Simulation summary

Si(111), with one H on each top Si atom, etch step (*Si)SiF3 + HCl(g) → *SiH + SiClF3(g) (HCl breaking the last Si-Si back bond), 1.15 nm² cell by HSE06-D3(BJ)//r2SCAN+rVV10 with a ωB97M-V cluster correction (remark: not checked against measurements) => E_ads = E(surface + reactant) − E(surface) − E(reactant) -0.19 eV, net energy change from isolated reactants to isolated products -0.64 eV, adsorbed product complex energy with respect to the isolated reactants -0.86 eV, desorption energy E_des of the volatile product 0.23 eV
Cu on Sn's site in free-standing monolayer 1T-SnS2 by HSE06 (remark: such sites, shapes and spins missed their lab check) => Bader charge on Cu (q = -2) 0.81 e
gas-phase electron–SiF2(OH)2 collision process yielding the SiF(OH)2⁺ fragment ion, a neutral F atom and 2 free electrons by r2SCAN-D4//ωB97X-D3(BJ) (remark: not checked against measurements) => minimum energy thermochemically required for the reaction at 0 K 14.42 eV
RuO4* on CO-precovered Ru(0001), 7.9 CO nm⁻², slab area 1.02 × 10⁻¹⁴ cm² per cell by rev-vdW-DF2 (remark: a bond is so stretched that an adsorbate may be little more than its pieces; an adsorbed state may be short-lived; it may split as it lands; a ligand has nearly left the adsorbed molecule) => Bader net charge Q_ads -1.98 e, Δφ on adsorption 0.26 eV, harmonic ν_max of the adsorbate 707 cm^-1
Ir⁺ + OAc + 2e⁻ product channel in the electron ionization of gas-phase Ir(OAc) by B2GP-PLYP-D3(BJ)//ωB97X-D3(BJ) (remark: not checked against measurements; a ground state's spin is unsure) => minimum energy thermochemically required for the reaction at 0 K 11.87 eV
In2O3 in the amorphous phase, In atom (bonded to 5 O; 3.77 Å from the defect) at an O vacancy (charge +2; the missing O was bonded to 3 In; nearest metals In at 2.2 Å, In at 2.4 Å, In at 2.6 Å, In at 3.2 Å and In at 3.6 Å) by r2SCAN (remark: not checked against measurements; a learned potential made the glass; without the cell's charged background, about 0.2 eV higher per unit of positive charge; with the core hole its sign may differ) => In 1s XPS binding energy shift (initial-state approximation) referenced to the mean of all In sites in the defect-free film -0.10 eV, In 1s BE shift (initial state only, same atom, defective minus pristine) -0.13 eV
freestanding HfO2 membrane with (001) faces and 6 cation layers, derived from the tetragonal P42/nmc polymorph, ε∥ = +3% (biaxial), both faces clean, symmetry constraints on, (hkl) in the 3.6 × 3.6 × 5.2 Å setting by one-shot HSE06 on r2SCAN+rVV10 orbitals and geometries (remark: not checked against measurements) => relative energy of the identically strained bulk counterpart (unstrained monoclinic P21/c bulk taken as zero) 265.8 meV per cation
cubic SrTiO3 (Pm-3m), Ge on Sr's site by DD-RSH-CAM => minimum Ge–O interatomic distance in charge state +2 1.81 Å, off-center displacement of Ge (charge state +2) 1.21 Å, minimum Ge–O interatomic distance in charge state 0 1.98 Å, off-center displacement of Ge (charge state 0) 0.79 Å
reduced-density amorphous InGaZnO4 (ρ = 5.24 g cm⁻³), In atom (bonded to 4 O; 3.07 Å from the defect) at an O vacancy holding one H (charge +1; as H on metal; the missing O was bonded to 2 In, 1 Ga and 1 Zn; nearest metals Ga at 1.8 Å, Zn at 2.0 Å, In at 2.5 Å, In at 3.1 Å and In at 3.7 Å) by HSE06 on r2SCAN geometries (remark: such values missed their lab check, which had only other elements; a learned potential made the glass) => ¹¹⁵In NQCC (C_Q) -187 MHz
the reaction Sc(cyclo[C(CH2)CHCHCHCH])(MeCp)* → Sc(MeCp)* + cyclo[C(CH2)CHCHCHCH]* on Al/Sc-terminated Al3Sc(111) by optB88-vdW//rev-vdW-DF2 (remark: the same calculation in rev-vdW-DF2 missed its lab check; DFT didn't follow the whole path) => ETS − EIS, with the adsorbed reactant as initial state 0.70 eV
gaseous AlMe2(NiPr2), name: (diisopropylamido)dimethylaluminium by ωB97X-D3(BJ) => ZPE correction 7.305 eV
polar Pca2₁ phase of HfO2 with 3.12 cat.% Nb and N on 1.56% of anion sites, cell relaxed to zero stress, single Hf31NbO63N SQS, lowest-energy polarization inversion path found with no imposed uniformity, 32 f.u. by HSE06 on r2SCAN+rVV10 geometries => computed energy gap (at the transition state) 4.65 eV